First-principles data

At the DFT-PBE level, monoclinic intermetallic Fe3CoNi3 (Cm) shows a computed E_g of 0.00 eV.
According to DFT-r2SCAN, ferroelectric LiNbO3 (-1.5% axial strain along [11-20] at fixed cross-section) has a computed E_g of 3.99 eV. Experimentally, unstrained LiNbO3 (R3c) has an optical gap of 3.7 eV (single crystal).
At the PW91 level, orthorhombic MnTaC2 (manganese tantalum carbide) (Amm2) shows a computed E_g of 0.00 eV.
According to DFT (LDA), orthorhombic BaHgGeSe4 (Ama2) ([001]–[010] shear strain: +3.6%) has a computed E_g of 1.23 eV. When unstrained BaHgGeSe4 (orthorhombic, Ama2) is measured, the band gap is 2.49 eV.
According to vdW-DF-cx, tetragonal intermetallic V2AuGa (P4/mmm) (remark: doubtful) has a computed E_g of 0.00 eV.
At the DFT-HSE06 level, monoclinic LuInGa2O6 (lutetium indium gallium oxide) (Cm) shows a computed E_g of 3.49 eV.
According to PBE0@PBE, monoclinic GeSi2N4 (P21/m) ([010]–[100] shear strain: +3%) has a computed E_g of 5.71 eV.
At the PBE0 level, rock-salt ScN (remark: doubtful: the step to a band edge, which was taken from another method's bands, may not hold here) shows a computed E_g of 1.60 eV. As measured, it has a band gap of 0.9 eV.
At the DFT-PBE level, PtAg (Pm-3m) shows a computed E_g of 0.00 eV.
According to r2SCAN+rVV10, tetragonal Cu2HgSiSe4 (I-4) has a computed E_g of 0.46 eV.
According to DFT-PBEsol, 33R-SiC (-0.8% strain applied along the [0001] axis) has a computed E_g of 1.86 eV. Experiment gives unstrained SiC (33R, R3m) a band gap of 3.0 eV.
According to HSE06@PBE, orthorhombic HfZr3O8 (hafnium zirconium oxide) (Pmm2) (-2.4% strain applied along the [010] axis) has a computed E_g of 6.15 eV.